Calculated properties

calcium- and zirconium-codoped wurtzite AlN, with 16.7% and 16.7% of cation sites occupied, respectively, (0001) film, biaxial strain ε = -2%, one Al32Ca8Zr8N48 quasirandom cell, lowest-lying unconstrained +P to −P path found, 48 f.u.
functional: HSE06 on r2SCAN+rVV10 geometries
remark: not checked against measurements
transition-state energy for polarization switching, relative to the initial polar state: 34.4 meV per formula unit

magnesium- and silicon-codoped wurtzite Al0.75Sc0.25N, with 2.08% and 2.08% of cation sites occupied, respectively, no applied stress, one quasirandom Al34Sc12SiMgN48 supercell, lowest-energy route found for polarity inversion of 48 f.u., path unconstrained
functional: r2SCAN
remark: not checked against measurements
transition-state energy for polarization switching, relative to the initial polar state: 72.6 meV per formula unit

hexagonal wurtzite Al0.67Sc0.33N with a cation-site Hf fraction of 8.33% and an anion-site C fraction of 8.33%, cell relaxed to zero stress, single Al28Sc16Hf4C4N44 SQS, all units switched together via the layered hexagonal phase
functional: HSE06 on r2SCAN+rVV10 geometries
remark: not checked against measurements
transition-state energy for polarization switching, relative to the initial polar state: 69.6 meV per formula unit

Pca2₁ Hf0.5Zr0.5O2 with 12.5% Ce on the cation sites, (111) thin film, in-plane biaxial strain -2%, one Hf14Zr14Ce4O64 quasirandom supercell, homogeneous ferroelectric switching along the Pbcm path in which O²⁻ penetrates the cation planes
functional: r2SCAN+rVV10
remark: not checked against measurements
transition-state energy for polarization switching, relative to the initial polar state: 133.6 meV per formula unit
energy offset of the reversed-polarization state from the starting state, without dopant migration: 8.1 meV per formula unit
spontaneous polarization Ps (half the switched charge along c): 69.3 μC/cm2
spontaneous polarization Ps perpendicular to the film plane: 41.3 μC/cm2